First-principles data

r2SCAN+rVV10 run on monoclinic NiPS3(001) on monoclinic Nb2O5(100) finished: ideal work of separation = 0.38 J/m², minimum interfacial distance = 3.04 Å, interface dipole barrier = -0.23 eV
r2SCAN+rVV10 run on tetragonal Si3Ge(112) [diamond structure (110)]/cubic GaP(110) (remark: not checked against measurements) finished: valence band offset ΔE_v (positive if lower in GaP) = 0.63 eV, conduction band offset ΔE_c (positive if lower in GaP) = -0.69 eV
r2SCAN+rVV10 run on I4/mcm Ta2Ni(110) on Aea2 Si2CN4(100) (remark: this method failed a lab check: work of separation) finished: ideal work of separation = 2.60 J/m²
HSE06 run on tetragonal CuAlSe2(110)/tetragonal Si3Ge(112) [diamond structure (110)] (remark: not checked against measurements) finished: valence band offset ΔE_v (positive if lower in Si3Ge) = -0.92 eV, conduction band offset ΔE_c (positive if lower in Si3Ge) = 0.54 eV